DFT results

r2SCAN+rVV10 gives the P21/c phase of ZrO₂ (+1% biaxial strain relative to the polar phase's (011) plane, lowest-energy orientation for this phase) a cell volume per cation of 34.86 Å³ and an average in-plane stress (positive = tensile, negative = compressive) of 0.0 GPa.